Computed values

Task: estimate the WC result for PdNi3Si4 in Pm, No. 6 ([001] axis strained uniaxially by +1.2%).
Answer: density of states within about 0.2 eV of the Fermi energy 0.271 states/eV per atom

Task: estimate the DFT-PBEsol result for α-molybdenum diboride (biaxially strained by -3% in the (0001) plane, cell otherwise fixed).
Answer: density of states within about 0.2 eV of the Fermi energy 0.451 states/eV per atom, average electron speed at the Fermi level 6.954 10⁵ m/s, E_strained − E_unstrained 40.22 meV atom⁻¹ and mean biaxial stress (tension positive) -26.21 GPa

Q: What does r2SCAN+rVV10 give for IrNi3Si4 in Pm, No. 6?
A: The density of states within about 0.2 eV of the Fermi energy is 0.248 states/eV per atom.

Task: estimate the DFT (LDA) result for Ga2O2Se in I4/mmm.
Answer: density of states within about 0.2 eV of the Fermi energy 0.182 states/eV per atom